First-principles data

1. hydroxylated α-Al2O3(0001) (15.3 bridging OH/nm²), N atom (in a molecule with no bond to the surface; bonded to 2 C) of intact adsorbed 1,2,4-triazole, coverage 0.73 per nm²: HSE06 ΔSCF on r2SCAN+rVV10 geometries N 1s binding energy (referenced to the vacuum level of the adsorbate-free surface, calibrated to one measured line) 403.70 eV
2. hydroxylated monoclinic ZrO2(001), with 7.5 bridging OH per nm², N atom (in C9H24N3Zr; bonded to 2 C and Zr; one of 2 alike) of the adsorbed product of the step O-H* + Zr(NEtMe)4 → O-Zr(NEtMe)3* + HNEtMe, coverage 0.93 per nm²: PBEsol ΔSCF on r2SCAN+rVV10 geometries (remark: its lab check passed, but had no case like this; the product may have lower forms) N 1s binding energy (referenced to the vacuum level of the adsorbate-free surface, calibrated to one measured line) 402.45 eV
3. beta-Si3N4 (10-10) (clean surface), surface N atom (bonded to 4 Si; 1.9 Å below the adsorbate-free surface's top heavy atom) beside intact adsorbed Hf(NMe2)4, coverage 0.76 per nm²: HSE06 ΔSCF on r2SCAN+rVV10 geometries (remark: its lab check passed, but had no case like this; at best metastable, as a reacted form is lower; a bond of the surface opens) N 1s binding energy (referenced to the vacuum level of the adsorbate-free surface, calibrated to one measured line) 404.22 eV, ΔE_B(N 1s) relative to the substrate line 0.63 eV
4. clean TiN(100), N atom (in C6H14N; bonded to 2 C, and to Ti of the surface) of the adsorbed product of the step SiH3(NiPr2) → SiH3* + NiPr2*, coverage 0.86 per nm²: r2SCAN ΔSCF on r2SCAN+rVV10 geometries (remark: its lab check passed, but had no case like this; the product may have lower forms) E_B(N 1s) (E_F = 0, calibrated to one experimental line) 397.65 eV, ΔE_B(N 1s) relative to the substrate line 0.43 eV, N 1s initial-state shift vs. the substrate line -0.40 eV, final-state component of the N 1s CLS (referenced to the substrate line) 0.83 eV
5. buckled-dimer Si0.5Ge0.5(100)p(2×2) surface without adsorbates, N atom (bonded to 2 C and Hf, and to Si of the surface) of intact adsorbed HfCp(NMe2)3, coverage 0.82 per nm²: HSE06 ΔSCF on r2SCAN+rVV10 geometries (remark: its lab check passed, but had no case like this; one random arrangement of the alloy; partly dissociated, with a bond stretched by over 18%; at best metastable, as a reacted form is lower) N 1s binding energy (referenced to the vacuum level of the adsorbate-free surface, calibrated to one measured line) 404.05 eV